DFT results

We ran ωB97M-V//ωB97X-D3(BJ) on electron-impact dissociative attachment of ReCl2 gas forming ReCl and Cl⁻ (remark: not checked against measurements; a ground state's spin is unsure) and found that its thermochemical threshold energy at 0 K is 0.67 eV.
We ran PBE0-D3(BJ)//ωB97X-D3(BJ) on the gas-phase ion-pair formation e⁻ + AlMe2(Me-amd) → AlMe2⁺ + Me-amd⁻ + e⁻ (Me-amd: N,N'-dimethylacetamidinato) (remark: not checked against measurements) and found that its thermochemical threshold energy at 0 K is 9.58 eV.
When the gas-phase dissociative electron attachment e⁻ + SiF3(OSiMe3) → SiF3 + OSiMe3⁻ is calculated with ωB97M-V//ωB97X-D3(BJ) (remark: not checked against measurements), the thermochemical threshold energy at 0 K is 3.41 eV.
When the gas-phase dissociative ionization e⁻ + HNEtMe → NEtMe⁺ (rearranged) + H + 2 e⁻ (parent molecule: ethylmethylamine) is calculated with PBE0-D3(BJ)//ωB97X-D3(BJ), the thermochemical threshold energy at 0 K is 9.05 eV.
When the gas-phase ion-pair formation e⁻ + VOBr2 → VBr2⁺ + O⁻ + e⁻ is calculated with r²SCAN-D4//ωB97X-D3(BJ) (remark: not checked against measurements), the thermochemical threshold energy at 0 K is 13.31 eV.
When the gas-phase dissociative ionization e⁻ + InMe(OMe)2 → In(OMe)2⁺ + CH3 + 2 e⁻ is calculated with ωB97M-V//ωB97X-D3(BJ) (remark: not checked against measurements), the thermochemical threshold energy at 0 K is 10.08 eV.
When the gas-phase electron–SiClI collision process yielding the SiCl⁺ fragment ion, a neutral I atom and 2 free electrons is calculated with CCSD(T)//ωB97X-D3(BJ) (remark: not checked against measurements), the thermochemical threshold energy at 0 K is 10.16 eV.
When the gas-phase dissociative ionization e⁻ + Si(OMe)2(OtBu) → Si(OMe)2⁺ + OtBu + 2 e⁻ is calculated with r²SCAN-D4//ωB97X-D3(BJ) (remark: not checked against measurements), the thermochemical threshold energy at 0 K is 11.26 eV.
When the gas-phase electron-impact dissociative ionization MoH2Cl4 + e⁻ → MoH2Cl3⁺ (rearranged) + Cl + 2e⁻ is calculated with CCSD(T)//ωB97X-D3(BJ) (remark: not checked against measurements; some of this molecule's thresholds have a large triples correction; the neutral has a lower form), the thermochemical threshold energy at 0 K is 10.41 eV.
We ran PBE0-D3(BJ)//ωB97X-D3(BJ) on the gas-phase dissociative ionization e⁻ + Mo(MeCp)(CO) → Mo(CO)⁺ + MeCp + 2 e⁻ (remark: not checked against measurements; a ground state's spin is unsure) and found that its thermochemical threshold energy at 0 K is 10.40 eV.
When the gas-phase ion-pair formation e⁻ + SiCpF → SiF⁺ + Cp⁻ + e⁻ is calculated with ωB97M-V//ωB97X-D3(BJ) (remark: not checked against measurements), the thermochemical threshold energy at 0 K is 8.73 eV.
We ran B2GP-PLYP-D3(BJ)//ωB97X-D3(BJ) on the gas-phase dissociative electron attachment e⁻ + IrO2Cl → IrO2 + Cl⁻ (remark: not checked against measurements) and found that its thermochemical threshold energy at 0 K is 0.03 eV.
When the gas-phase ion-pair formation e⁻ + HfF4(C2H4) → HfF4⁻ + C2H4⁺ + e⁻ is calculated with PBE0-D3(BJ)//ωB97X-D3(BJ) (remark: not checked against measurements), the thermochemical threshold energy at 0 K is 10.13 eV.
We ran CCSD(T)//ωB97X-D3(BJ) on the gas-phase ion-pair formation e⁻ + GaEt → Ga⁺ + C2H5⁻ + e⁻ (remark: not checked against measurements) and found that its thermochemical threshold energy at 0 K is 8.63 eV.
When the gas-phase electron–LuOCl collision process yielding the LuO⁺ fragment ion, a neutral Cl atom and 2 free electrons is calculated with r²SCAN-D4//ωB97X-D3(BJ) (remark: not checked against measurements), the thermochemical threshold energy at 0 K is 11.36 eV.
When the gas-phase dissociative ionization e⁻ + SnH2(NMe3) → SnH(NMe3)⁺ + H + 2 e⁻ is calculated with PBE0-D3(BJ)//ωB97X-D3(BJ) (remark: not checked against measurements), the thermochemical threshold energy at 0 K is 8.52 eV.
We ran CCSD(T)//ωB97X-D3(BJ) on the process e⁻ + AlCl2(OSiH3) → AlCl2⁻ + SiH3O (DEA, gas phase) (remark: not checked against measurements) and found that its thermochemical threshold energy at 0 K is 3.47 eV.
We ran B2GP-PLYP-D3(BJ)//ωB97X-D3(BJ) on the gas-phase dissociative ionization e⁻ + Al(EtCp)Me → AlMe⁺ + EtCp + 2 e⁻ (remark: not checked against measurements) and found that its thermochemical threshold energy at 0 K is 9.65 eV.
We ran PBE0-D3(BJ)//ωB97X-D3(BJ) on the gas-phase dissociative ionization e⁻ + BH(NMe2)2 → BH(NMe2)⁺ + NMe2 + 2 e⁻ (remark: not checked against measurements) and found that its thermochemical threshold energy at 0 K is 11.12 eV.
We ran ωB97M-V//ωB97X-D3(BJ) on the gas-phase dissociative ionization e⁻ + PPhCl2 → PCl2 + Ph⁺ + 2 e⁻ (remark: not checked against measurements) and found that its thermochemical threshold energy at 0 K is 11.53 eV.
We ran ωB97M-V//ωB97X-D3(BJ) on the gas-phase dissociative ionization e⁻ + GaMe(NEt2) → Ga(NEt2)⁺ + CH3 + 2 e⁻ (remark: not checked against measurements) and found that its thermochemical threshold energy at 0 K is 8.25 eV.
We ran CCSD(T)//ωB97X-D3(BJ) on the gas-phase dissociative electron attachment e⁻ + MoCl3(NH2) → MoCl2(NH2)⁻ + Cl (remark: not checked against measurements) and found that its thermochemical threshold energy at 0 K is 1.79 eV.
We ran r²SCAN-D4//ωB97X-D3(BJ) on the gas-phase dissociative electron attachment e⁻ + SnCl3(OEt) → SnCl3⁻ + OEt (remark: not checked against measurements; a structure keeps a stray imaginary mode) and found that its thermochemical threshold energy at 0 K is -1.18 eV.
When the gas-phase dissociative electron attachment e⁻ + AlH2(SMe) → AlH2⁻ + SMe is calculated with CCSD(T)//ωB97X-D3(BJ) (remark: not checked against measurements), the thermochemical threshold energy at 0 K is 2.79 eV.
We ran B2GP-PLYP-D3(BJ)//ωB97X-D3(BJ) on the gas-phase dissociative electron attachment e⁻ + InH2Et → InHEt⁻ + H (remark: not checked against measurements) and found that its thermochemical threshold energy at 0 K is 1.65 eV.
We ran PBE0-D3(BJ)//ωB97X-D3(BJ) on the gas-phase ion-pair formation e⁻ + Ga(SiMe3)Cl2 → Ga(SiMe3)Cl⁺ (rearranged) + Cl⁻ + e⁻ (remark: not checked against measurements) and found that its thermochemical threshold energy at 0 K is 6.23 eV.
We ran r²SCAN-D4//ωB97X-D3(BJ) on the gas-phase ion-pair formation e⁻ + VMe2 → VMe⁺ + CH3⁻ + e⁻ (remark: not checked against measurements; a structure keeps a stray imaginary mode) and found that its thermochemical threshold energy at 0 K is 9.37 eV.
When electron-impact dissociative attachment of RuOBr3 gas forming RuBr3 and O⁻ is calculated with CCSD(T)//ωB97X-D3(BJ) (remark: not checked against measurements; some of this molecule's thresholds have a large triples correction), the thermochemical threshold energy at 0 K is 2.96 eV.
When the gas-phase electron-impact dissociative ionization e + ZrF4(AsH3) → ZrF4⁺ + AsH3 + 2e is calculated with ωB97M-V//ωB97X-D3(BJ) (remark: not checked against measurements), the thermochemical threshold energy at 0 K is 14.09 eV.
When the gas-phase dissociative ionization e⁻ + TiF4(py) → TiF3(py)⁺ + F + 2 e⁻ (py: pyridine) is calculated with r²SCAN-D4//ωB97X-D3(BJ) (remark: not checked against measurements), the thermochemical threshold energy at 0 K is 11.95 eV.
When the gas-phase ion-pair formation e⁻ + BMe2(iPr) → BMe(iPr)⁺ + CH3⁻ + e⁻ is calculated with r²SCAN-D4//ωB97X-D3(BJ) (remark: not checked against measurements), the thermochemical threshold energy at 0 K is 10.14 eV.
We ran B2GP-PLYP-D3(BJ)//ωB97X-D3(BJ) on the gas-phase electron–SbCl2Br collision process yielding the SbClBr⁺ fragment ion, a neutral Cl atom and 2 free electrons (remark: not checked against measurements) and found that its thermochemical threshold energy at 0 K is 11.44 eV.